First-principles data

| formula | space group | case | theory | remark | result |
|---|---|---|---|---|---|
| beta-Si3N4 | - | (B_Si + H_i) complex, net magnetization 0 μB (q = 0), 1 μB (q = -1), metastable geometry for q = -1 | DFT (r2SCAN) | it has rearranged away from the named sites; one charge is never the lowest (negative U) | mass-weighted lattice relaxation ΔQ between the 0 and -1 charge states 1.87 amu^½ Å; maximum displacement of any atom between the q = 0 and q = -1 geometries 0.95 Å |
| diamond cubic Si | Fd-3m | interstitial Ge, net spin 0 μB at charge 0 and 1 μB at charge -1 | hybrid DFT (HSE06) | one charge would lose its carrier to a band | mass-weighted lattice relaxation ΔQ between the 0 and -1 charge states 1.07 amu^½ Å; maximum displacement of any atom between the q = 0 and q = -1 geometries 0.07 Å |
| polar orthorhombic HfO2 | No. 29 | point defect V_Hf, net magnetization 1 μB (q = -3), 0 μB (q = -4), metastable geometry for q = -4 | DFT (r2SCAN) | one charge is never the lowest (negative U) | mass-weighted lattice relaxation ΔQ between the -3 and -4 charge states 3.53 amu^½ Å; maximum displacement of any atom between the q = -3 and q = -4 geometries 0.26 Å |
| 4H-SiC | P63mc | interstitial Au, net spin 0 μB at charge +1 and 1 μB at charge 0, in a metastable form at charge +1 | DD-r²SCAN | one charge is never the lowest (negative U) | mass-weighted lattice relaxation ΔQ between the +1 and 0 charge states 3.57 amu^½ Å; maximum displacement of any atom between the q = +1 and q = 0 geometries 0.27 Å |